Calculated properties

| crystal | case | functional | remark | result |
|---|---|---|---|---|
| gas-phase reaction GeH4 + H2O → GeH3(OH) + H2 | - | ωB97M(2)//PBE0-D3(BJ) | not checked against measurements | reaction enthalpy change, ΔH_rxn (298 K) -2.8 kJ mol⁻¹ |
| the gas-phase reaction WCl5 + Si(OH)2(OSiH3)2 → W(OSi(OH)(OSiH3)2)Cl4 + HCl | second reactant: a molecular model of a geminal silanol; surface modeled: silica | PBE0-D3(BJ)//ωB97X-D3(BJ) | not checked against measurements; strong spin-orbit coupling is left out | enthalpy change from reactants to products at 298 K -47.8 kJ mol⁻¹ |
| ligand redistribution Si(CH3)4(g) + AlH3(g) → SiH(CH3)3(g) + AlH2(CH3)(g) | - | ωB97M-V//ωB97X-D3(BJ) | not checked against measurements | enthalpy change from reactants to products at 298 K 2.5 kJ mol⁻¹; Gibbs free energy of reaction at 100 °C and 1 bar -12.0 kJ mol⁻¹; Gibbs free energy of reaction at 200 °C and 1 bar -15.4 kJ mol⁻¹; Gibbs free energy of reaction at 300 °C and 1 bar -18.7 kJ mol⁻¹; Gibbs free energy of reaction at 400 °C and 1 bar -22.0 kJ mol⁻¹ |
| gas-phase reaction Al(CH3CH(CH2)CH3)2(acac) → Al(CH3C(O)CHC(CH2)O)(CH3CH(CH2)CH3) + CH3CH(CH3)CH3 | acac: acetylacetonate | CCSD(T)//PBE0-D3(BJ) | not checked against measurements | molar enthalpy of reaction at 298 K 81.0 kJ mol⁻¹ |
| gas-phase reaction V(vinyl)4 → VH(vinyl)3 + C2H2 | - | r2SCAN-D4//PBE0-D3(BJ) | not checked against measurements | reaction enthalpy change, ΔH_rxn (298 K) 184.5 kJ mol⁻¹ |
| the gas-phase reaction SiH3OCH(CH2N(CH3)2)(CH3) → SiH3OC(CH2)(CH3) + HN(CH3)2 | - | CCSD(T)//PBE0-D3(BJ) | not checked against measurements | molar enthalpy of reaction at 298 K 69.5 kJ mol⁻¹ |
| gas-phase reaction PH2(iBu) → PH3 + Me2C=CH2 | - | r2SCAN-D4//PBE0-D3(BJ) | not checked against measurements | reaction enthalpy change, ΔH_rxn (298 K) 77.9 kJ mol⁻¹ |
| the gas-phase abstraction MoH2Cp2 + Cl → MoHCp2 + HCl | - | PW6B95-D3(BJ)//ωB97X-D3(BJ) | the same calculation in ωB97M-V missed its lab check on transition metals' reaction enthalpies | enthalpy change from reactants to products at 298 K -149.9 kJ mol⁻¹ |
| the gas-phase reaction Al(acac)Cl2 → AlCl2 + acac | acac: acetylacetonate | r2SCAN-D4//PBE0-D3(BJ) | not checked against measurements | molar enthalpy of reaction at 298 K 572.5 kJ mol⁻¹ |
| gas-phase reaction Al(N(CH3)2)2(acac) → Al(N(CH3)2)2 + acac | acac: acetylacetonate | r2SCAN+rVV10//PBE0-D3(BJ) | not checked against measurements | molar enthalpy of reaction at 298 K 550.7 kJ mol⁻¹ |
| ligand redistribution BCl3(g) + SiH(CH3)3(g) → BHCl2(g) + SiCl(CH3)3(g) | - | ωB97M-V//ωB97X-D3(BJ) | not checked against measurements | enthalpy change from reactants to products at 298 K -42.3 kJ mol⁻¹; Gibbs free energy of reaction at 100 °C and 1 bar -45.8 kJ mol⁻¹; Gibbs free energy of reaction at 200 °C and 1 bar -46.7 kJ mol⁻¹; Gibbs free energy of reaction at 300 °C and 1 bar -47.6 kJ mol⁻¹; Gibbs free energy of reaction at 400 °C and 1 bar -48.4 kJ mol⁻¹ |
| gas-phase reaction AlH2(acac) → AlH(acac) + H | acac: acetylacetonate | r2SCAN-D4//PBE0-D3(BJ) | not checked against measurements | molar enthalpy of reaction at 298 K 333.6 kJ mol⁻¹ |
| gas-phase silylation Pt(MeCp)(CH3)3 + SiH2Cl2 → Pt(SiHCl2)(MeCp)(CH3)2 + CH4 | - | PBE0-D3(BJ)//ωB97X-D3(BJ) | not checked against measurements | enthalpy change from reactants to products at 298 K -159.2 kJ mol⁻¹ |
| the gas-phase reaction Ru(tmm)(CO)2 + SiH3NHSiH3 → RuH(N(SiH3)2)(tmm)(CO)2 | second reactant: a molecular model of an imide bridge; surface modeled: silicon nitride; tmm: trimethylenemethane | ωB97M-V//ωB97X-D3(BJ) | not checked against measurements; the pair has a much lower bound form, so the molecule may stay on the site instead; a species has a lower, rearranged form; a species is a high-lying triplet, not what would really form | enthalpy change from reactants to products at 298 K 156.5 kJ mol⁻¹; Gibbs free energy of reaction at 100 °C and 1 bar 217.0 kJ mol⁻¹; Gibbs free energy of reaction at 200 °C and 1 bar 232.8 kJ mol⁻¹; Gibbs free energy of reaction at 300 °C and 1 bar 248.2 kJ mol⁻¹; Gibbs free energy of reaction at 400 °C and 1 bar 263.3 kJ mol⁻¹ |
| gas-phase reaction Mo(iPrCp)2H2 + NH3 → Mo(iPrCp)H2(NH2) + iPrCpH | - | PBE0-D3(BJ) | not checked against measurements | reaction enthalpy change, ΔH_rxn (298 K) 221.8 kJ mol⁻¹; molar reaction entropy Δ_rS_m at 298 K and 1 bar 75 J/(mol K) |
| gas-phase abstraction Ru(dmbd)(CO)3 + OH → Ru(CH3C(CH2)C(CH2)CH2)(CO)3 + H2O | dmbd: 2,3-dimethylbutadiene | ωB97M-V//ωB97X-D3(BJ) | this method missed its lab check on transition metals' reaction enthalpies | enthalpy change from reactants to products at 298 K -99.1 kJ mol⁻¹; Gibbs free energy of reaction at 100 °C and 1 bar -103.6 kJ mol⁻¹; Gibbs free energy of reaction at 200 °C and 1 bar -105.0 kJ mol⁻¹; Gibbs free energy of reaction at 300 °C and 1 bar -106.5 kJ mol⁻¹; Gibbs free energy of reaction at 400 °C and 1 bar -108.0 kJ mol⁻¹ |
| the gas-phase reaction La(OtBu)3 + H2O → La(OH)(OtBu)2 + tBuOH | - | PBE0-D3(BJ) | not checked against measurements | reaction enthalpy change, ΔH_rxn (298 K) 12.1 kJ mol⁻¹; molar reaction entropy Δ_rS_m at 298 K and 1 bar 43 J/(mol K) |
| gas-phase reaction TaEtF4 → TaHF4 + C2H4 | - | ωB97M-V//PBE0-D3(BJ) | not checked against measurements | reaction enthalpy change, ΔH_rxn (298 K) 139.1 kJ mol⁻¹; Gibbs free energy of reaction at 298 K and 1 bar 96 kJ mol⁻¹; Gibbs free energy of reaction at 500 K and 1 bar 65 kJ mol⁻¹; Gibbs free energy of reaction at 700 K and 1 bar 35 kJ mol⁻¹ |
| gas-phase reaction Nb(CH3)3Cl2 → Nb(CH3)2Cl2 + CH3 | - | ωB97M-V//PBE0-D3(BJ) | not checked against measurements | molar enthalpy of reaction at 298 K 188.7 kJ mol⁻¹ |
| the gas-phase ligand exchange ZrF4 + AlI3 → ZrF3I + AlFI2 | - | PBE0-D3(BJ)//ωB97X-D3(BJ) | not checked against measurements | enthalpy change from reactants to products at 298 K 9.7 kJ mol⁻¹ |
| the gas-phase oxidative addition PtCl2(CO)2 + HCl → PtHCl3(CO)2 | - | PBE0-D3(BJ)//ωB97X-D3(BJ) | the same calculation in ωB97M-V missed its lab check on transition metals' reaction enthalpies | enthalpy change from reactants to products at 298 K 120.9 kJ mol⁻¹ |
| the gas-phase reaction Mn(MeCp)(CO)3 + HF → MnF(CO)3 + MeCpH | - | ωB97M-V//PBE0-D3(BJ) | not checked against measurements; unsure, as CCSD(T) disagrees | reaction enthalpy change, ΔH_rxn (298 K) 178.9 kJ mol⁻¹; Gibbs free energy of reaction at 298 K and 1 bar 162 kJ mol⁻¹; Gibbs free energy of reaction at 500 K and 1 bar 151 kJ mol⁻¹; Gibbs free energy of reaction at 700 K and 1 bar 140 kJ mol⁻¹ |
| gas-phase reaction SnEt2 → SnHEt + C2H4 | - | PBE0-D3(BJ) | not checked against measurements | reaction enthalpy change, ΔH_rxn (298 K) 121.7 kJ mol⁻¹; molar reaction entropy Δ_rS_m at 298 K and 1 bar 152 J/(mol K) |
| gas-phase metathesis Si(CH3)3(N(CH3)2) + BH3 → SiH(CH3)2(N(CH3)2) + BH2CH3 | - | r2SCAN-D4//ωB97X-D3(BJ) | not checked against measurements | enthalpy change from reactants to products at 298 K -11.8 kJ mol⁻¹ |